Computed values

Formula & Space group & Case & Theory & Remark & Surface energy γ [J m⁻²] \\
\hline
magnesium cadmium oxide (MgCd4O5) & I-4, No. 82 & (100) surface, film 7.8 angstroms in thickness & HSE06 hybrid DFT & doubtful: it includes the strain energy of another functional's geometry & 1.58 \\
CaAu2In2 intermetallic & I4/mmm, No. 139 & (100) surface, film 4.3 angstroms in thickness & rMS-RPBEl & doubtful: it includes the strain energy of another functional's geometry & 0.69 \\
sodium copper fluoride (Na2CuF4) & P2_1/c, No. 14 & (010) surface, film 13.8 angstroms in thickness & DFT-LDA & doubtful: it includes the strain energy of another functional's geometry & 0.73 \\
Fe5Ga intermetallic & Cmmm, No. 65 & (100) surface, film 7.8 angstroms in thickness & DFT (PBEsol) & - & 2.56 \\
Y2CoAl intermetallic & P4/mmm, No. 123 & (110) surface, film 4.8 angstroms in thickness & WC & doubtful: it includes the strain energy of another functional's geometry & 1.38 \\
tantalum molybdenum nitride (Ta3MoN4) & P2/m, No. 10 & (110) surface, film 7.5 angstroms in thickness & r2SCAN meta-GGA & - & 2.38 \\
WP2 & Cmc21 & (100) surface, 7.9 Å film & PET-OMAD-S (machine-learned potential) & - & 2.47 \\
Zr4Ag3 intermetallic & I4/mmm, No. 139 & (100) surface, film 5.0 angstroms in thickness & PET-MAD-S 1.6 (machine-learned potential) & - & 1.80 \\
Cr2Rh5 intermetallic & C2/c, No. 15 & (001) surface, film 6.7 angstroms in thickness & r2SCAN meta-GGA & doubtful & 2.13 \\
Hf5NbRu6 & Immm & (001) surface, 20.3 Å film & r2SCAN+SOC & doubtful: it includes the strain energy of another functional's geometry & 2.27 \\
MoSi2-type Al2Os & - & (001) surface, film 12.4 angstroms in thickness & PET-MAD-S 1.6+D3(BJ) (machine-learned potential) & - & 2.30 \\
Ni3Fe intermetallic & P4/nmm, No. 129 & (100) surface, film 4.9 angstroms in thickness & SOGGA & doubtful: it includes the strain energy of another functional's geometry & 2.92 \\
PbFCl-type NdSF & - & (100) surface, film 9.7 angstroms in thickness & DFT (PBEsol) & - & 0.80 \\
AlGa3P2Sb2 & P3m1, No. 156 & (11-20) surface, film 10.2 angstroms in thickness & r2SCAN meta-GGA & - & 0.45 \\
Mn2Pt5Zn intermetallic & Pbam, No. 55 & (100) surface, film 10.9 angstroms in thickness & r2SCAN meta-GGA & - & 2.12 \\
iridium tin telluride (IrSnTe4) & C2/m, No. 12 & (010) surface, film 8.2 angstroms in thickness & DFT (PBEsol) & - & 0.68 \\